Calculated properties

Q: What does DFT (PBEsol) give for Cu-site Ni in tetragonal CuPt6Hf (space group P4/mmm, #123) (1 in 4)?
A: The density of states N(E) averaged over approximately EF ± 0.4 eV is 0.844 states/eV per atom, the spin polarization around the Fermi energy is -5.55 % and the maximum local spin moment is 0.616 μB.

Q: What does r²SCAN+SOC give for a neutral Ta vacancy in cubic Ir7Ta (space group Fm-3m, #225) (32-atom cell)?
A: The density of states N(E) averaged over approximately EF ± 0.4 eV is 0.778 states/eV per atom.

Q: What does hybrid DFT (HSE06) give for trigonal Pd2Te3 (space group P-3m1, #164)?
A: The density of states N(E) averaged over approximately EF ± 0.4 eV is 0.434 states/eV per atom.

Task: estimate the hybrid DFT (HSE06) result for Sn substituting for Al (next to 8 Al and 4 Rh) in Rh2Al5 (space group P63/mmc) (1 in 20).
Answer: density of states N(E) averaged over approximately EF ± 0.4 eV 0.183 states/eV per atom

Q: What does DFT (r2SCAN) give for Sc2Co3Cu3Au (space group Cm)?
A: The density of states N(E) averaged over approximately EF ± 0.4 eV is 0.534 states/eV per atom, the spin polarization around the Fermi energy is -24.96 % and the maximum local spin moment is 1.613 μB.

Task: estimate the BEEF-vdW result for trigonal Ga6Ti10N (space group P-31m, #162).
Answer: density of states N(E) averaged over approximately EF ± 0.4 eV 0.944 states/eV per atom

Q: What does DFT (PBEsol) give for a neutral Fe vacancy (next to 8 Fe) in cubic Al3Fe5 (space group Im-3m, #229) (32-atom cell)?
A: The density of states N(E) averaged over approximately EF ± 0.4 eV is 0.892 states/eV per atom, the spin polarization around the Fermi energy is -30.39 %, the net spin magnetization integrated over the cell is 22.65 μB and the maximum local spin moment is 2.292 μB.

Task: estimate the DFT (r2SCAN) result for Sn-site Mg in hexagonal Sn2Zn3Pt2 (space group P63/mmc, #194) (1 in 12).
Answer: density of states N(E) averaged over approximately EF ± 0.4 eV 0.281 states/eV per atom

Task: estimate the DFT (PBEsol) result for Ge substituting for Sb in Cu3SbS4 (space group Pmn21) (1 in 4).
Answer: density of states N(E) averaged over approximately EF ± 0.4 eV 0.312 states/eV per atom

Task: estimate the DFT (r2SCAN) result for In-site Cd in rhombohedral InCu2Ba (space group R-3m, #166) (1 in 8).
Answer: density of states N(E) averaged over approximately EF ± 0.4 eV 0.512 states/eV per atom

Task: estimate the r²SCAN+rVV10 result for orthorhombic Al4Cu3AgTi4 (space group Amm2, #38).
Answer: density of states N(E) averaged over approximately EF ± 0.4 eV 0.511 states/eV per atom, spin polarization around the Fermi energy -1.19 % and maximum local spin moment 1.198 μB

Q: What does DFT (r2SCAN) give for a neutral Cu vacancy (site 1 of 5) in hexagonal Cu15Ni (space group P-6m2, #187) (48-atom cell)?
A: The density of states N(E) averaged over approximately EF ± 0.4 eV is 0.356 states/eV per atom.

Q: What does DFT (LDA) give for Mo-site Pb in A15 Mo3Si (1 in 24) (remark: doubtful: the average over energy may be far from the value at the Fermi level itself, and can even change the other way)?
A: The density of states N(E) averaged over approximately EF ± 0.4 eV is 0.550 states/eV per atom.

Q: What does DFT (PBEsol) give for a neutral As vacancy (site 1 of 2) in monoclinic Ga5N2As3 (space group C2, #5) (30-atom cell)?
A: The density of states N(E) averaged over approximately EF ± 0.4 eV is 0.125 states/eV per atom.

Q: What does DFT (PBEsol) give for monoclinic Au2Y2Si3 (space group P21/m, #11)?
A: The density of states N(E) averaged over approximately EF ± 0.4 eV is 0.287 states/eV per atom.

Q: What does vdW-DF give for a neutral Sn vacancy (next to 1 Co and 8 Sn) in trigonal Sn8Co (space group P31m, #157) (27-atom cell)?
A: The density of states N(E) averaged over approximately EF ± 0.4 eV is 0.572 states/eV per atom.